Computed values

RPBE predicts that Au self-diffusion in the Σ5 (210)[001] symmetric tilt GB of fcc Au (remark: the same calculation in r2SCAN missed its lab check) has an energy barrier for gold-vacancy migration parallel to [001] of 0.23 eV and an energy barrier for gold-vacancy migration parallel to [1-20] of 0.25 eV.